Simulation summary

At the r2SCAN+SOC level, orthorhombic Mg$_2$Ir$_3$Zn$_3$ (Amm2, #38) shows a DOS within ~0.2 eV of E$_F$ of 0.468 states/eV per atom. According to vdW-DF2, the (001) surface plane of monoclinic Pd$_5$Se$_4$ (P2$_1$/c, #14) (10.8 Å film) has a DOS within ~0.2 eV of E$_F$ of 0.426 states/eV per atom. According to PBEsol, orthorhombic Sc$_3$As$_2$Se (Immm, #71) has a DOS within ~0.2 eV of E$_F$ of 0.306 states/eV per atom, a VRH shear modulus G of 60.76 GPa, a Young's modulus (Voigt–Reuss–Hill average) of 149.4 GPa, a ν (Hill average) of 0.230, a polycrystalline P-wave velocity of 5.829 km s⁻¹ and a transverse sound velocity v$_t$ of the polycrystalline aggregate of 3.453 km s⁻¹. At the r2SCAN+rVV10 level, the (11$\bar{2}$0) surface plane of trigonal LaScNi$_2$Si$_2$ (P$\bar{3}$m1, #164) (8.2 Å film) shows a DOS within ~0.2 eV of E$_F$ of 0.530 states/eV per atom. At the PBEsol level, the (111) surface plane of cubic Fr$_2$TaCl$_6$ (Fm$\bar{3}$m, #225) (18.0 Å film) shows a DOS within ~0.2 eV of E$_F$ of 1.241 states/eV per atom. At the rMS-RPBEl level, the (100) surface plane of tetragonal Mo$_2$RhNi (I4/mmm, #139) (7.5 Å film) shows a DOS within ~0.2 eV of E$_F$ of 0.904 states/eV per atom. According to SCC-DFTB (tight binding), silver has a DOS within ~0.2 eV of E$_F$ of 0.338 states/eV per atom and a Fermi velocity averaged over the Fermi surface of 11.65 10⁵ m/s. At the SG4 level, the (010) surface plane of orthorhombic LaSc$_2$Ga$_4$ (Immm, #71) (8.3 Å film) shows a DOS within ~0.2 eV of E$_F$ of 0.913 states/eV per atom. At the r2SCAN level, orthorhombic V$_3$Ru (Cmcm, #63) shows a DOS within ~0.2 eV of E$_F$ of 0.527 states/eV per atom. According to r2SCAN+SOC, trigonal TiMo$_2$SiC$_4$ (P3m1, #156) has a DOS within ~0.2 eV of E$_F$ of 0.235 states/eV per atom. At the HSE06 level, the (110) surface plane of tetragonal Au$_3$Cu$_2$Ge (P4/mmm, #123) (4.4 Å film) (remark: doubtful) shows a DOS within ~0.2 eV of E$_F$ of 0.239 states/eV per atom. According to HSE06, the (100) surface plane of tetragonal MgAgCu$_2$ (I4/mmm, #139) (7.7 Å film) (remark: doubtful) has a DOS within ~0.2 eV of E$_F$ of 0.266 states/eV per atom. According to r2SCAN+rVV10, the (110) surface of NiAl5 (P4/mmm) (5.9 Å film) (remark: doubtful) has a DOS within ~0.2 eV of E$_F$ of 0.439 states/eV per atom. At the HSE06 level, the (100) surface plane of tetragonal Y$_5$AuSe$_4$ (I4/m, #87) (18.1 Å film) shows a DOS within ~0.2 eV of E$_F$ of 0.356 states/eV per atom. At the r2SCAN level, the (010) surface plane of orthorhombic ordered Zr$_{0.5}$Ti$_{1.5}$N (Amm2, #38) (6.9 Å film) shows a DOS within ~0.2 eV of E$_F$ of 0.680 states/eV per atom. At the HSE06 level, the (110) surface of TiIr2In (P4/mmm) (6.3 Å film) shows a DOS within ~0.2 eV of E$_F$ of 0.671 states/eV per atom. At the HISS level, the (10$\bar{1}$1) surface plane of rhombohedral Fe$_3$AlGe (R$\bar{3}$m, #166) (4.2 Å film) shows a DOS within ~0.2 eV of E$_F$ of 0.297 states/eV per atom, a spin polarisation near the Fermi level of 20.91 % and a max. atomic spin moment m$_s$ of 3.006 μB. According to HSE03, trigonal La$_3$Bi$_2$Se (P$\bar{3}$m1, #164) has a DOS within ~0.2 eV of E$_F$ of 0.309 states/eV per atom. According to N12, the (110) surface plane of tetragonal Ta$_8$Co (I4/mmm, #139) (6.8 Å film) has a DOS within ~0.2 eV of E$_F$ of 1.232 states/eV per atom. At the WC level, the (10$\bar{1}$0) surface plane of hexagonal Y$_3$Au$_2$Ag$_3$ (P$\bar{6}$2m, #189) (12.8 Å film) shows a DOS within ~0.2 eV of E$_F$ of 0.812 states/eV per atom. According to r2SCAN+rVV10, the (110) surface plane of tetragonal CoPtNi$_3$Al$_3$ (P4mm, #99) (8.0 Å film) has a DOS within ~0.2 eV of E$_F$ of 0.645 states/eV per atom. According to WC, the (101) surface of Au5Sn4 (I4/m) (11.3 Å film) (remark: doubtful) has a DOS within ~0.2 eV of E$_F$ of 0.336 states/eV per atom. According to PBEsol, a (110) film of Pt$_3$Ag$_7$ (about 9 Å thick ({111} on the underlying cubic axes)) has a DOS within ~0.2 eV of E$_F$ of 0.541 states/eV per atom. At the WC level, the (001) surface plane of tetragonal Mg$_8$Ga (I4/mmm, #139) (4.4 Å film) shows a DOS within ~0.2 eV of E$_F$ of 0.618 states/eV per atom.